Computed values

Crystal, System, Theory, Remark, "E_B(Hf 4f7/2) (adsorbate-free surface E_vac = 0, calibrated to one experimental line) [eV]"
(101)-oriented α-cristobalite SiO2 with 4.9 × 10¹⁴ surface NH2 groups/cm², "Hf atom (in Cl3Hf; bonded to 3 Cl, and to 3 N of the surface) of the adsorbed product of the step N-H* + HfCl4 → N-HfCl3* + HCl, surface coverage 0.61 nm⁻²", HSE06 ΔSCF on r2SCAN+rVV10 geometries, "its lab check passed, but had no case like this; one of several forms of this termination; the surface is metastable, as it has a lower form; its calibration, in a metal, may not carry over; the product may have lower forms; less sure for a transition metal in a compound", 21.07
"hydroxylated monoclinic HfO2(-111) surface (2.3 terminal OH/nm², 2.3 bridging OH/nm²)", "surface Hf atom (bonded to 6 O, and to I of the adsorbate; 1.8 Å below the adsorbate-free surface's top heavy atom) beside the adsorbed product of the step O-H* + O-HfI3* → (O)2HfI2* + HI (earlier: HfI4 binds at O-H and loses I as HI), surface coverage 0.76 nm⁻²", r2SCAN ΔSCF on r2SCAN+rVV10 geometries, "its lab check passed, but had no case like this; its calibration, in a metal, may not carry over; the product may have lower forms; less sure for a transition metal in a compound", 21.37